CsTlTcF₆ (P4₂nm) | r2SCAN | number of 4d electrons per technetium atom in filled states 4.5 | centre of gravity of the occupied Tc 4d states with respect to the top of the valence band -3.16 eV | number of 2p electrons per fluorine atom in filled states 5.6 | centre of gravity of the occupied F 2p states with respect to the top of the valence band -3.98 eV
MgHf3Ir4 (R-3m) | r2SCAN | Hf–Ir nearest-neighbor distance 2.73 Å | Mg–Ir nearest-neighbor distance 2.83 Å